First-principles data

Q: What does r²SCAN give for an O atom (bonded to 2 In, 1 Ga and 1 Zn; 3.27 Å from the defect) at an O vacancy (charge 0; the missing O was bonded to 2 In and 1 Ga; nearest metals In at 1.5 Å, Ga at 1.7 Å, Zn at 2.5 Å, In at 2.7 Å and Ga at 3.0 Å) in low-density non-crystalline InGaZnO$_{4}$ (mass density 4.75 g/cm³) (remark: such values missed their lab check; a learned potential made the glass; includes a lasting rearrangement of the glass)?
A: The ¹⁷O quadrupole coupling constant (C_Q) is 4.25 MHz and the electric field gradient asymmetry parameter is 0.46.

Task: estimate the r²SCAN result for an interstitial Ni atom in normal-density a-SiO$_{2}$ generated by bond switching (for q = -1, averaged over cells with only the lowest-energy site of each counted) (remark: this method missed its lab check; the glass is a bond-switching model).
Answer: NN distance around Ni 1.92 angstrom

Q: What does r2SCAN+rVV10 give for the band of the bend of NH bonded to two Si (one mode per cell) at the reacting site after the step N-HfCl(NH2)2* + NH3 → N-Hf(NH2)3* + HCl (earlier: HfCl4 binds at N-H and loses Cl as HCl, then NH3 replaces the grafted group's Cl with NH2, releasing HCl (twice)) on NH$_{2}$/NH-terminated β-Si$_{3}$N$_{4}$(0001) (6.0 NH$_{2}$ nm⁻², 6.0 NH nm⁻²) (1.5 nm² surface cell) (remark: not checked against measurements; the product may have lower forms)?
A: The IR intensity per cell with the field normal to the surface is 1.6 km/mol.

Q: What does ωB97M-V/SMD//B3LYP-D4 give for the aqueous cleavage of the Ge-O bond of Ge(GeH3)2(OH)-OGeH3 (a cluster model of germanium's native oxide) by F⁻ (associative pathway, 3 additional explicit waters, etchant concentration 1 mol/L) (remark: this method missed its lab check)?
A: The gas-phase electronic energy component of the Gibbs free energy of activation at 25 °C is -71.6 kJ/mol, the ΔΔG‡_solv (continuum model, 25 °C) is 81.7 kJ/mol, the contribution of the zero-point energy change to the free energy of activation at 25 °C is 3.1 kJ/mol, the thermal enthalpy part of the Gibbs energy barrier at 25 °C is -5.5 kJ/mol and the entropic contribution (−TΔS‡) to the Gibbs free energy of activation at 25 °C is 69.3 kJ/mol.

Q: What does r²SCAN give for yttrium diffusion via vacancies in iridium oxide in P4$_{2}$/mnm (on the Ir sublattice, in a pair with one Ir vacancy) (remark: not checked against measurements; a structure wasn't relaxed in its final electronic state)?
A: The solute–vacancy binding energy (positive = attractive) is 0.38 eV.

Q: What does PW6B95-D3(BJ)//ωB97X-D3(BJ) give for the gas-phase adduct of AlH(CH$_{3}$)$_{2}$ with CH$_{3}$CH$_{2}$OH preceding protonolysis to Al(CH$_{3}$CH$_{2}$O)(CH$_{3}$)$_{2}$ and H$_{2}$ (in the singlet electronic state) (remark: not checked against measurements)?
A: The enthalpy relative to the separated reactants at 298 K is -84.5 kJ/mol.

Task: estimate the HSE06 on r2SCAN geometries result for an In atom (bonded to 5 O at 2.11 to 2.19 Å) in indium zinc oxide (amorphous, 1 In per 3 Zn) (melt-quench model no. 6, without defects) (remark: such values missed their lab check, which had only other elements; a learned potential made the glass).
Answer: C_Q(¹¹⁵In) 240 MHz

Task: estimate the r²SCAN result for an In atom (bonded to 6 O at 2.13 to 2.26 Å) in indium zinc oxide (amorphous, 1 In per 2 Zn) (melt-quench model no. 3, without defects) (remark: such values missed their lab check, which had only other elements; a learned potential made the glass).
Answer: C_Q(¹¹⁵In) -116 MHz and electric field gradient asymmetry parameter 0.23

Task: estimate the PBEsol on HSE06 geometries result for a complex of a lithium-for-aluminum substitution and a zinc-for-aluminum substitution in w-aluminum nitride (charge 0, spin 3/2, about Cs symmetry, nucleus: Li with 4 N at 1.96 to 2.13 Å, part of the defect, 2.13 Å from the atom with the most spin).
Answer: ⁷Li isotropic hyperfine coupling constant -4.83 MHz, ⁷Li dipolar hyperfine coupling T (A∥ = a$_{iso}$ + 2T) -0.91 MHz, quadrupole coupling constant χ(⁷Li) 0.09 MHz and spin density integrated over the atom's Voronoi cell 0.088 electrons

Task: estimate the B2GP-PLYP-D3(BJ)//ωB97X-D3(BJ) result for the gas-phase dissociative ionization e⁻ + Fe(CO)$_{3}$(thf) → Fe(CO)$_{3}$ + THF⁺ + 2 e⁻ (thf: tetrahydrofuran) (remark: not checked against measurements; spin-contaminated).
Answer: thermodynamic threshold energy at 0 K 9.96 eV

Task: estimate the ωB97X-D3(BJ) result for the reactant complex of the gas-phase protolysis Ti(CH3O)2Cl2 + CH3OH → Ti(CH3O)3Cl + HCl (singlet).
Answer: molar entropy at 298 K and 1 bar referenced to the isolated reactants -170.8 J/(mol K) and Hirshfeld fragment charge (first reactant) -0.20 e

Q: What does harmonic transition-state theory on r2SCAN+rVV10//rev-vdW-DF2 give for the reaction IrCl3* → IrCl2* + Cl* on Si-terminated IrSi(011) (axes b < a < c) precovered with 19.1 Ir per nm² (slab area 1.57 × 10⁻¹⁴ cm² per cell) (remark: the same calculation in rev-vdW-DF2 missed its lab check on clean surfaces' barriers; the surface itself rearranges; may be too fast, as any rise to the separated fragments isn't counted)?
A: The log10 of the reactive uptake coefficient per gas-surface collision at T = 300 °C is 0.0.